Computed values

A Bi_{Mg} center in ordered Mg0.5Zn0.5Se (space group P-4m2, No. 115) (alloy with ordered site occupancies) was studied in hybrid DFT (HSE06), where its distance from the Bi atom to its nearest neighbour, Se (charge -1) equals 2.79 Å and its displacement of the Bi atom from the lattice site (charge -1) equals 0.86 Å.